First-principles data

HSE run on α-quartz SiO2 (P3221), interstitial H next to interstitial O, net spin 1 μB at charge 0 and 0 μB at charge -1, in a metastable form at charge 0 (remark: other motions may carry the capture; one vibration describes it poorly; such barriers missed their lab check, and real ones can be far lower) finished: Marcus barrier for hole capture in charge state -1 = 0.04 eV
r²SCAN run on reduced-density amorphous InGaZnO4 (ρ = 4.75 g cm⁻³), Zn atom (bonded to 4 O; to 5 O without the defect; 2.50 Å from the defect) at an O vacancy (charge 0; the missing O was bonded to 1 In, 2 Ga and 1 Zn; nearest metals Ga at 1.6 Å, In at 2.1 Å, Ga at 2.2 Å, Zn at 2.5 Å and Ga at 2.9 Å) (remark: not checked against measurements; a learned potential made the glass; with the core hole its sign may differ) finished: Zn 1s XPS binding energy shift (initial-state approximation) referenced to the mean of all Zn sites in the defect-free film = 0.52 eV, change in the atom's initial-state Zn 1s binding energy on introducing the defect = 0.23 eV